Within HSE06 hybrid DFT, CsK2NaAu2As2 (Pm, no. 6) is found to have a K–neighbour distance averaged over the 15 closest atoms of 3.770 Å and a Cs–neighbour distance averaged over the 15 closest atoms of 3.825 Å.